{"compound": "cubic ordered Sr0.75Ba0.25S", "space_group": "Pm-3m, No. 221", "method": "r2SCAN+D4+SOC", "ΔHf [eV atom⁻¹]": -2.49}
{"compound": "Ag3AlGa2Se6", "space_group": "C2", "method": "rSCAN", "remark": "doubtful: it includes the strain energy of another functional's geometry", "ΔHf [eV atom⁻¹]": -0.57}